crystal & system & method & remark & result \\
\hline
Al-substituted rutile TiO₂ (16-f.u. supercell, 2 Al_Ti, 1 oxygen vacancy) & lowest arrangement found, (110) film at 0% biaxial strain, space group Fmm2, the ideal rutile cell's axes a ≤ b & LDA & not checked against measurements; functionals disagree on whether it's polar; for one orientation of the dopants; undoped rutile TiO2 comes out much too soft; includes local shifts around the defects & average polar shift of Ti in the a direction 0.034 Å; average polar shift of Ti in the b direction 0.034 Å; polar displacement parallel to c averaged over titanium sites 0.000 Å \\
Si(100)-(2×1) with mixed OH/H termination, one OH and one H on every dimer, all OH on a common side of the row & etch step (*Si)2(*SiH)Si(OH) + HF(g) + HF(g) → (*Si)2(*SiH)SiF + HF(g) + H2O(g) (HF replacing OH, with a second HF as the proton's relay), cell area 1.18 nm² & rev-vdW-DF2//r²SCAN+rVV10 & r2SCAN+rVV10 missed its lab check on barriers; a barrierless path may exist; a higher saddle may lie on the way; the saddle covers only a later part of the step; the saddle covers only part of the step & backward barrier from the adsorbed product state 0.51 eV \\
Cl-adsorbed cubic TaN(100) (θ = 7.8 Cl/nm², initially adsorbate-free surface) & reaction HCl(g) → Cl(surface) + 1/2 H2(g), cell area 0.77 nm² & r²SCAN+rVV10 & not checked against measurements; r2SCAN+rVV10's magnetism here may be an artefact; the starting surface has a lower form & mean reaction energy between zero coverage and this coverage -1.85 eV \\
the transition state in the aqueous cleavage of the Ge-H bond of GeH(GeH3)2-H (a cluster model of germanium) by HF & 1 further explicit water, etchant at 1 mol/L, direct path with no adduct; at this point: Ge-F forms, Ge-H breaks and H transfer & ωB97M-V/SMD//B3LYP-D4 & - & Wiberg bond order (WBO) of the germanium–hydrogen bond to the leaving group 0.16; intrinsic atomic orbital (IAO) charge on the Ge center 0.44 e; charge of the departing H atom in the intrinsic atomic orbital basis -0.09 e \\
SiBr₂ adsorbed on C49 TiSi₂(021) with Si termination (a < c < b setting) & - & detailed balance with unit sticking on rev-vdW-DF2 & this method missed its lab check on binding energies; some starts fell apart, so it may be short-lived & common logarithm of the desorption rate coefficient k_des in s⁻¹ at 200 °C -5.1; common logarithm of the desorption rate coefficient k_des in s⁻¹ at 300 °C -1.2; common logarithm of the desorption rate coefficient k_des in s⁻¹ at 400 °C 1.4 \\
gaseous Re(NMe2) & name: (dimethylamido)rhenium & ωB97X-D3(BJ) & - & Re–N separation 1.905 Å \\
low-density a-InGaZnO₄ (ρ = 5.24 g/cm³) & O atom (bonded to 2 In and 1 Ga at 1.84 to 2.38 Å), no defects, quench #8 & r²SCAN with semicore states & such values missed their lab check; a learned potential made the glass & electric quadrupole coupling constant C_Q of the O-17 nucleus 5.10 MHz \\
polar Pca2₁ phase of ZrO₂ with 12.5 cat.% Gd and compensating vacancies on 3.12% of O sites & (111) growth plane, 0% biaxial strain, disorder represented by a single quasi-random Zr₂₈Gd₄O₆₂ supercell & r2SCAN & not checked against measurements; a more distorted form of the stress-free polar phase is lower & mean strain-clamped static permittivity, electronic plus ionic 27.1; out-of-plane static relative permittivity of the film, strain-clamped 25.7; direction-averaged optical permittivity 4.86; static dielectric constant for E ∥ a (long axis), clamped cell 21.4; static dielectric constant along b at fixed strain 27.3; static dielectric tensor component ε_33 at fixed strain, with 3 along the polar axis c 32.5 \\
zincblende boron monoarsenide & V_B, most favourable atomic arrangement for each defect charge & DD-r²SCAN & the spin is unsure; not checked against measurements & triply degenerate eigenvalue of the elastic dipole tensor (q = 0, > 0 for dilatation of the crystal) -0.2 eV \\
B at the coincidence interface of Ir(111) with β-Si3N4(0001) & one solute atom per 1.60 nm², matched at 25:3 surface cells, rotated by 30°, Si3N4 strained by 3.2% and 3.2% & RPBE & the same calculation in r2SCAN missed its lab check; an idealized interface, with no sites tried inside the Si3N4; the fracture surfaces are metastable & Δ(2γ_int) per solute atom in the Rice-Wang model, solute on the Ir fracture surface (negative = embrittling) 1.27 eV \\
single H trapped at an O vacancy in amorphous In–Ga–O with an In:Ga cation ratio of 2:1 & q = -1, H–Ga = 1.57 Å, H–In = 2.28 Å, nearest O at 2.60 Å from H & r2SCAN & a learned potential made the glass; this method's wavenumbers just missed their lab check & maximum harmonic vibrational wavenumber of H 1896 cm⁻¹; QTAIM charge of H -0.46 e \\
a-HfO₂ (6.7 OH/nm²) & F atom (bonded to W) of intact adsorbed WF6, adsorbed at an areal density of 0.84/nm² & r²SCAN ΔSCF on r²SCAN+rVV10 geometries & not checked against measurements; one small patch, and a learned potential made the glass; partly dissociated, with a bond stretched by over 18%; a bond of the surface opens & F 1s core-electron binding energy shift (ΔCEBE) relative to F bound to W in an isolated WF₆ molecule -4.25 eV; initial-state F 1s chemical shift referenced to W-bonded F in the free WF₆ molecule -3.02 eV; F 1s final-state shift (screening part only) vs. W-bonded F in WF₆(g) -1.23 eV \\